Calculated properties

Crystal  System  Theory  Remark  0 K thermochemical limit for the reaction [eV]
electron-impact ionization of gaseous SnF(hmds) with loss of the hmds ligand as a neutral, giving SnF⁺ and 2 outgoing electrons  hmds: bis(trimethylsilyl)amido  PBE0-D3(BJ)//ωB97X-D3(BJ)  not checked against measurements  10.76
gas-phase ion-pair formation e⁻ + Ni(OH)(dmamp) → Ni(dmamp)⁺ + OH⁻ + e⁻  dmamp: 1-dimethylamino-2-methyl-2-propoxo  r2SCAN-D4//ωB97X-D3(BJ)  not checked against measurements  8.81
gas-phase ion-pair formation e⁻ + PPhCl2 → PPhCl⁺ + Cl⁻ + e⁻  -  CCSD(T)//ωB97X-D3(BJ)  not checked against measurements  7.21
gas-phase dissociative ionization e⁻ + SiF(OMe)3 → Si(OMe)3⁺ + F + 2 e⁻  -  CCSD(T)//ωB97X-D3(BJ)  not checked against measurements  13.14